Simulation summary

Zr3Ge3N8 in P-6 was studied in r2SCAN, where its electron effective mass equals 0.35 mₑ.
rock-salt BaSe in Fm-3m (+3.6% uniaxial strain along [111]) was studied in AM05, where its electron effective mass equals 0.42 mₑ.
AlAs₄B₃ in P4̄3m, No. 215 ((001) plane strained biaxially by -3%) was studied in RPBE+D3, where its electron effective mass equals 0.32 mₑ.
Within optB86b-vdW, rhombohedral CsGeI₃ is found to have an electron effective mass of 0.24 mₑ.
Within PBE, Al₄N₅Y in Immm, No. 71 is found to have an electron effective mass of 0.47 mₑ.
Within PBEsol, MgO₃Zn₂ in Cmc2₁, No. 36 (-2% [010] uniaxial strain) is found to have an electron effective mass of 0.23 mₑ.
Within RPBE, Mg2TiSiO6 in R3 is found to have an electron effective mass of 2.09 mₑ.
CdSe₂Te₂Zn₃ in Pm, No. 6 (P = 1 GPa) was studied in r2SCAN, where its electron effective mass equals 0.11 mₑ.
Within PBEsol, HfO₈Sn₂Ti in P3m1, No. 156 (+1% [0001] uniaxial strain) (remark: doubtful) is found to have an electron effective mass of 5.55 mₑ.
Within revPBE+D3(BJ), Cd₃MgO₈Zn₄ in P3m1, No. 156 is found to have an electron effective mass of 0.13 mₑ.
Ag₅PS₄ in Cmc2₁, No. 36 was studied in PBEsol, where its electron effective mass equals 0.25 mₑ.
Ge₃N₈Si₃ in R3, No. 146 was studied in PBE+D3(BJ), where its electron effective mass equals 0.35 mₑ.
SSeZn₂ in P3m1, No. 156 was studied in LDA (VWN), where its electron effective mass equals 0.12 mₑ.
C₇Si₆Sn in R3m, No. 160 ((0001) plane strained biaxially by +3%) was studied in PBEsol, where its electron effective mass equals 0.39 mₑ.
Within WC, CdMgO₈Si₂Zn₂ in C2, No. 5 (biaxially strained by -1.5% in the (010) plane, cell otherwise fixed) is found to have an electron effective mass of 0.35 mₑ.
Experiment gives BaO (phase not stated) an electron mass of 0.86 m_e (500 to 700 K, polaron, Hall mobility). BaO in P4/nmm, No. 129 was studied in LDA, where its electron effective mass equals 0.71 mₑ.
Within LDA, AlB₃P₄ in P4̄3m, No. 215 (+1.5% [111] uniaxial strain) is found to have an electron effective mass of 0.46 mₑ.
Within r2SCAN, Al₄As₃P in P4̄3m, No. 215 is found to have an electron effective mass of 0.30 mₑ.
Within revPBE, HfO₈Sn₃ in P4̄2m, No. 111 (P = 6 GPa) is found to have an electron effective mass of 0.23 mₑ.
Within PBE, CdHgZn2Te4 in Cm (+2% uniaxial strain along [010]) (remark: doubtful: the gap is so narrow that the bands may be inverted) is found to have an electron effective mass of 0.03 mₑ.
Within GLLB-SC, AlGaN₂ in P3m1, No. 156 ((0001) plane strained biaxially by +3%) is found to have an electron effective mass of 0.25 mₑ.
Al₂LaO₆Y in R32, No. 155 (+2.4% [0001] uniaxial strain) was studied in vdW-DF-cx, where its electron effective mass equals 1.27 mₑ.
Within PBEsol, GeO₆Si₂ in C2, No. 5 ((001) plane strained biaxially by +0.8%) is found to have an electron effective mass of 0.54 mₑ.
Within r2SCAN+D3(BJ), AsMg₂RbSe in I4̄m2, No. 119 (keeping the RbCd₂AsSe lattice) is found to have an electron effective mass of 0.17 mₑ.